First-principles data

With PBEsol, we obtain for hexagonal InCo [#191] a largest atomic magnetic moment of 0.99 μB, a saturation magnetization of 0.00 T, an abs((N_↑ − N_↓)/(N_↑ + N_↓)) at E$_F$ of 0.00 % and an energy of the lowest non-ferromagnetic order relative to the ferromagnetic state of -7 meV per magnetic atom.